At the HSE06 level, double perovskite NaLa₂TaO₆ (-0.5% (001) biaxial strain) shows a calculated band gap of 5.74 eV. At the evGW0@r2SCAN level, rhombohedral Br6 In2 Rb1 Y1 (space group R3) (with the lattice vectors of RbYIn₂Cl₆) shows a calculated band gap of 4.87 eV. At the r2SCAN level, monoclinic Al1 Cu5 Ni2 (space group C2/m) (under 15 GPa pressure) shows a longest distance from Al to its first shell of neighbours of 2.503 Å and a change in volume of -7.082 %. At the TM level, tetragonal In2 Ti1 Zn1 (space group P4/mmm) shows a density of states within about 0.2 eV of the Fermi level of 0.331 states/eV per atom and a mean Fermi velocity of 5.975 10⁵ m/s. At the PET-OMAD-S+D3(BJ) (machine-learned potential) level, InSb5Te9 (space group P3m1) shows a shear modulus (Hill average) of 19.10 GPa, a Young's modulus (Hill average) of 50.64 GPa, an elastic constant C11 of 74.81 GPa, an elastic constant C12 of 30.13 GPa, an elastic constant C13 of 40.73 GPa and an elastic constant C33 of 62.97 GPa. At the HSE06 level, trigonal F6 Ni1 Sr2 (space group P3̄m1) shows a volume of 12.8 Å³/atom. According to SCAN, hexagonal platinum ditelluride (space group P6₃/mmc) (remark: doubtful: it includes the strain energy of another functional's geometry) has an energy relative to the octahedral (1T) structure of 311.0 meV/atom. According to GAM, orthorhombic Co1 Hf1 Mn1 Pt1 (space group Pmmm) (with the lattice vectors of VMnCoPt) has a density of states within about 0.2 eV of the Fermi level of 0.752 states/eV per atom, a mean Fermi velocity of 3.477 10⁵ m/s, a spin polarisation near the Fermi level of -66.85 % and a largest spin moment on one atom of 2.887 μB.